Simulation summary

Task: estimate the MACE-MPA-0 (machine-learned potential) result for the (100) PdNiP surface (P4/nmm) (7.1 Å thick film).
Answer: surface energy γ 0.96 J m⁻²